DFT results

crystal	symmetry	case	functional	remark	static k value
InAl5As6	P3m1	+1.2% shear strain between [1-100] and [11-20]	PBEsol	doubtful	12